TiSnO₄ (No. 65) was studied in DFT (r2SCAN), where its bulk modulus equals 221 GPa. ordered Ta₀.₂₅Nb₀.₇₅Mo (No. 47) was studied in DFT (r2SCAN), where its energy of formation equals -0.1 eV per atom.